First-principles data

According to r2SCAN+D4, GaS (#12) has a net spin moment of 0.0 μ_B/atom. According to r2SCAN+rVV10, Cs2K3Zn5As5 (P-6m2) has a mass density of 4.38 g/cm^3, a ΔE vs. competing phases of 2 meV atom⁻¹ and an energy of cohesion of 2.45 eV atom⁻¹. At the r²SCAN level, WC (#221) shows a bulk modulus B0 of 309 GPa. In the lab, WC (WC type, P-6m2) shows a bulk modulus of 384 GPa. At the r²SCAN level, KOsO3 (#166) shows an atomic volume of 14 Å3/atom. At the PBE level, SrAlSi (#187) shows a formation enthalpy of -0.4 eV atom⁻¹. According to PBEsol+U+V (U and V by linear response), Pb2FeWO6 (#14) (element: Fe) has a maximum atomic moment m_max within PBEsol+U+V of 3.44 Bohr magnetons. According to r²SCAN, Tm2Ir5B4 (#69) (remark: 4f moments left out) has a net spin moment of 0.0 μ_B/atom. According to PBE, A15 V3Ge has a mass density of 6.93 g/cm^3, a ΔE vs. competing phases of -88 meV atom⁻¹, an energy of cohesion of 5.30 eV atom⁻¹ and an electronic DOS g(EF) of 1.81 per eV per atom.